First-principles data

DFT-HSE06 gives FeSeO [P2_1/c] (+2.4% biaxial strain in (100), no Poisson relaxation) an E_strained − E_unstrained of 14.35 meV atom⁻¹ and an avg. in-plane stress (+ = tension) of 7.536 GPa.
DFT-r2SCAN gives silver indium telluride [P3m1] (ε_biax = +0.8% in the (0001) plane) an electronic DOS in a window of about ±0.2 eV centered on the Fermi energy of 0.126 states/eV per atom.
SevenNet-0 (machine-learned potential) predicts that CaRhCoSnSi [Imm2] has a VRH shear modulus G of 27.42 GPa, a Hill-averaged Young's modulus of 74.53 GPa, a νH of 0.359, a longitudinal wave velocity of the polycrystalline aggregate of 4.489 km/s, a vt (polycrystal) of 2.106 km/s and a Debye temperature derived from elastic moduli of 265.8 K.
DFT-r2SCAN gives Rb2AgAuCl5F [Fmm2] a conduction-band effective mass of 0.57 m_0.
DFT-r2SCAN gives Y2PdMn3Al4 [P-4m2] a bulk modulus of 80 GPa.
DFT-r2SCAN predicts that silver metasilicate [P2_12_12_1] ([010] axis strained uniaxially by -1.6%) has a longest Ag bond length in the first coordination shell of 2.882 Å and an average transverse strain of 0.671 %.
DFT-PBEsol predicts that BaZrO3 [I4/mcm] has a bulk modulus of 157 GPa.
PET-OMat-S (machine-learned potential) predicts that RbNaLiNiO2 [I-4m2] has a lowest zone-centre optic mode frequency (negative when imaginary) of -170.0 cm^-1.
MGGAC gives SiSb [R3m] a calculated minimum direct band gap of 1.939 eV.
DFT-r2SCAN gives CoPd2Zn [P4mm] an electronic DOS in a window of about ±0.2 eV centered on the Fermi energy of 0.511 states/eV per atom, a Fermi-surface average of vF of 4.460 10⁵ m/s, a spin polarisation in the vicinity of the Fermi level of -27.36 %, a highest spin magnetic moment among all atomic sites of 1.944 Bohr magnetons and an orbital magnetic moment of the most magnetic element of 0.094 Bohr magnetons.
AM05 predicts that AlB2-type NbB2 [P6/mmm] has an optical reflectance for 589 nm light of 72.00 %, a n at 589 nm of 1.991, an extinction coefficient κ (λ = 589 nm) of 4.415, a n at 193 nm of 2.470 and an extinction coefficient κ (λ = 193 nm) of 2.196.
DFT-r2SCAN gives RuNi6Pd2 [Immm] (remark: doubtful) a magnetization M of 0.81 Bohr magnetons per atom.
LMBJ gives ZnInSiN3 [Cc] (using the ZnInGeN3 cell parameters) a calculated electronic band gap of 2.29 eV.
DFT-r2SCAN predicts that BaNi4O8 [R-3m] has a unit cell dimension a of 5.669 Å, a c-axis lattice parameter of 19.03 Å, a density of 4.704 g/cm^3 and an average nearest-neighbor distance of 1.946 Å.
DFT-PBEsol predicts that La5N4As [Immm] has a ΔHf of -1.30 eV per atom.
MACE-MPA-0 (machine-learned potential) predicts that Sr2BaAsPO8 [R3m] (remark: without LO-TO splitting) has a highest Γ-point phonon frequency of 957 cm^-1.
GW (G₀W₀@HSE06) predicts that Bi2Si2O7 [C2/m] (ε_biax = +1% in the (001) plane) has a calculated minimum direct band gap of 4.122 eV.
MACE-MPA-0 (machine-learned potential) gives V4Fe2NiPtSn4 [I-4] (remark: without LO-TO splitting) a highest Γ-point phonon frequency of 254 cm^-1.
DFT-r2SCAN gives Li2AgF3 [P-3m1] (under 4.5 GPa pressure) an optical absorption threshold at 10 per micron of 4.391 eV, an optical reflectance for 589 nm light of 7.385 %, a n at 589 nm of 1.746, an extinction coefficient κ (λ = 589 nm) of 0.000, a n at 193 nm of 1.644 and an extinction coefficient κ (λ = 193 nm) of 0.696.
rVV10 predicts that C6H10F6N2Si [P2/c] (under 8 GPa pressure) has an orientationally averaged effective hole mass (harmonic average) of 3.360 m_0.
DFT-PBEsol predicts that Tl2SCl4Br2 [I4/mmm] (on the lattice of Tl2SeCl4Br2) has a calculated minimum direct band gap of 1.999 eV.
G0W0+BSE gives Sr3Sb2O8 [R-3m] (ε_biax = +2% in the (0001) plane) a binding energy of the lowest zero-momentum exciton of 0.976 eV, a photon energy of the first optically allowed exciton resonance of 4.392 eV and a refractive index at λ = 589 nm from the Bethe–Salpeter equation of 1.846.
DFT-PBEsol predicts that ZrPtAl [P-62m] has an electronic DOS in a window of about ±0.2 eV centered on the Fermi energy of 0.443 states/eV per atom.
DFT-r2SCAN predicts that AgAlSiO4 [I-4] has a ΔHf of -2.48 eV per atom.